With PBEsol, we obtain for the (100) surface plane of B1 Fe1 Y1 [P4/nmm, tetragonal] (12.3 Å thick) a total magnetic moment per atom of 0.14 μB/atom.